Computed values

Task: estimate the r²SCAN with half a core hole result for an O atom (neighbours Ga at 1.88 Å (which has 4 O), Zn at 1.96 Å (4 O), Zn at 2.09 Å (4 O), Zn at 2.18 Å (4 O); 2.66 Å from the defect) at an O vacancy (charge +2; the missing O was bonded to 1 Ga and 2 Zn; nearest metals Zn at 2.3 Å, Zn at 2.6 Å, Zn at 2.7 Å, Zn at 2.7 Å and Ga at 3.1 Å) in amorphous gallium zinc oxide with an atomic Ga:Zn ratio of 1:5 (remark: such values missed their lab check; a learned potential made the glass; includes a lasting rearrangement of the glass).
Answer: shift in the O K-edge absorption threshold with respect to the same atom without the defect -0.22 eV and O K-edge XAS spectral centroid relative to that of the same atom in the absence of the defect 0.14 eV

Task: estimate the HSE06 on r²SCAN geometries result for an In atom (with a share of the trapped electrons; neighbours O at 2.17, 2.21, 2.25 and 2.44 Å; nearest metal Ga at 3.18 Å; 4.09 Å from the defect) at interstitial H (charge -1; as a hydroxyl; nearest metals Ga at 2.2 Å, Zn at 2.3 Å, In at 2.4 Å, In at 3.0 Å and In at 3.0 Å) in a-InGaZnO (In:Ga:Zn = 2:1:1) (remark: such values missed their lab check, which had only other elements; a learned potential made the glass; it may ionize in a larger cell; metals trap two of the electrons, and in HSE06 such forms are almost never as stable as charge +1).
Answer: quadrupole coupling constant C_Q of ¹¹⁵In -140 MHz and quadrupolar asymmetry parameter η_Q 0.39

Task: estimate the HISS result for copper incorporated on the titanium sublattice in rutile TiO2 [No. 136] (net spin 1 μB at charge -2 and 0 μB at charge -3) (remark: the carrier changes its orbital on the way; depends on the cell's size; the host also self-traps holes; such barriers missed their lab check, and real ones can be far lower).
Answer: ΔE_b for h⁺ capture (Marcus), initial charge state -3 2.23 eV

Task: estimate the DFT-r2SCAN result for the boron interstitial in orthorhombic nickel silicide Ni2Si [No. 62] (most stable site, B next to 5 Ni and 3 Si, B taken from α-rhombohedral B) (remark: not checked against measurements).
Answer: solution energy without ZPE correction 2.15 eV

Q: What does DFT-HSE06 give for an O vacancy with added 2 H near the interface of Al2O3 on GaN(0001) (2.7 Å into the amorphous Al2O3 from interface 1, the Ga face, (0001), of GaN against Al2O3) (remark: one site in one model; includes a wider rearrangement of the stack; a lower structure may be missing; the passivant doesn't stay bonded at the defect; not checked against measurements)?
A: The binding energy (positive if bound) relative to 2 separate atoms of interstitial H 5.1 Å into the amorphous Al2O3 (Fermi level at the VBM of GaN) is -4.19 eV.

Q: What does RPBE//rev-vdW-DF2 give for the reaction 2 Ni(EtCp)2(g) + 3/2 [AlCl3]2(g) + 5/2 H2(g) → Ni2Al3(s) + 4 cyclo[C(CHCH3)CHCHCHCH](g) + 9 HCl(g) (remark: this method missed its lab check, putting depositions too far uphill)?
A: The ΔE_el for the reaction is 9.18 eV, the thermodynamic driving force as ΔG of reaction at 200 °C, each gas at 1 bar is 3.67 eV, the thermodynamic driving force as ΔG of reaction at 300 °C, each gas at 1 bar is 2.65 eV and the thermodynamic driving force as ΔG of reaction at 400 °C, each gas at 1 bar is 1.64 eV.

Task: estimate the DFT-r2SCAN result for an O atom (bonded to 2 In and 1 Ga; 3.81 Å from the defect) at interstitial H (charge -1; as a hydroxyl; nearest metals Ga at 2.4 Å, Ga at 2.5 Å, In at 2.6 Å, In at 2.7 Å and Zn at 3.2 Å) in a-InGaZnO (In:Ga:Zn = 3:1:2) (remark: such values missed their lab check; a learned potential made the glass; it may ionize in a larger cell; metals trap two of the electrons, and in HSE06 such forms are almost never as stable as charge +1).
Answer: oxygen-17 quadrupolar coupling C_Q 4.10 MHz and quadrupolar asymmetry parameter η_Q 0.61

Q: What does r²SCAN ΔSCF on r²SCAN+rVV10 geometries give for a Cl atom (bonded to Si; Cl-Si 2.16 Å) of intact adsorbed Si2Cl6 on bare monoclinic HfO2(001) (coverage 0.95 per nm²) (remark: its lab check passed, but had no case like this; the surface is metastable, as it has a lower form; at best metastable, as a reacted form is lower)?
A: The Cl 2p3/2 BE (vs. E_vac of the adsorbate-free surface, one-point calibration to experiment) is 203.47 eV.